r2SCAN meta-GGA predicts that monoclinic TaNi<sub>3</sub> has a mass density of 12.36 g/cc, a cohesive energy of the solid of 5.82 eV per atom and a DOS at E<sub>F</sub> of 0.43 per eV per atom.

r2SCAN meta-GGA predicts that Ga8 Re1 V1 in Pm-3m, No. 221 has a V/N of 18.9 A^3/atom.

GGA-PBE predicts that Ca1 Co6 La2 in I4<sub>1</sub>/amd, No. 141 has a calculated band-gap energy of 0.00 eV.

r2SCAN+D4 predicts that C2H2NI in C2/m has a V/N of 15.9 A^3/atom.

r2SCAN meta-GGA gives Ga3 Ir1 in P4<sub>2</sub>/mnm, No. 136 a mass density of 9.49 g/cc and a cohesive energy of the solid of 4.29 eV per atom.

r2SCAN+rVV10 gives Cs4 Cu1 O3 in Immm, No. 71 a largest site-resolved magnetic moment of 0.59 μB, a saturation magnetization of 0.00 T and an energy gain of the FM state over the most stable alternative spin configuration of -10 meV per magnetic atom.

the Bethe-Salpeter equation (on r2SCAN's bands) predicts that Cs2 I3 Rb1 in Immm, No. 71 has a BSE binding energy of the lowest singlet exciton of 0.761 eV, an energy of the first bright exciton relative to the lowest singlet exciton of 0.000 meV, an offset above S<sub>1</sub> of the lowest singlet exciton that is not optically dark of 0.000 meV, a total oscillator strength of the first bright excitonic transition of 1.93 per nm³ and an oscillator strength of the first bright exciton along its strongest polarization direction of 5.8 per nm³.

r2SCAN+rVV10 gives Cs1 I11 Nb6 in P6<sub>3</sub>22, No. 182 an E<sub>form</sub> of -0.72 eV per atom.